Computed values

When NiPtAgCuAl4 (Pmm2) is calculated with EAM (force field) (remark: without LO-TO splitting), the top zone-centre optical mode is 298 cm-1.

We ran r²SCAN+D3(BJ) on Ga5Al3Se7S (P3m1) and found that its computed electronic band gap is 1.2 eV.

When Cd4ZnSTe4 (R3m) is calculated with Stillinger-Weber (force field) (remark: without LO-TO splitting), the top zone-centre optical mode is 336 cm-1.

When ErNiO3 (Pnma) is calculated with PBE+U, the ΔHf is -2.5 eV/atom.

When Fe6GaTl (P4/mmm) (+1.5% biaxial strain in the (001) plane, other dimensions held) is calculated with DFT (r2SCAN), the density of states within about 0.2 eV of the Fermi energy is 0.597 states/eV per atom, the spin polarisation in the vicinity of the Fermi level is -40.43 %, the largest local magnetic moment (spin contribution) is 2.792 Bohr magnetons, the μ_orb of the most magnetic element is 0.064 Bohr magnetons, the strain energy is 5.129 meV/atom and the mean biaxial stress (tension positive) is 3.704 GPa.

When Cd3Zn3Se5Te (P3m1) (+0.8% biaxial strain in the (0001) plane) is calculated with DFT (r2SCAN), the CBM effective mass is 0.11 m₀.

When MgHg2Zn3Te6 (Pmm2) (at 3 GPa) is calculated with DFT (PBEsol), the CBM effective mass is 0.07 m₀.

We ran r²SCAN+rVV10 on 2H-WTe2 (P63/mmc) (+1.5% uniaxial strain along [11-20]) (remark: doubtful) and found that its strong-absorption onset (α = 10 μm⁻¹) is 1.413 eV.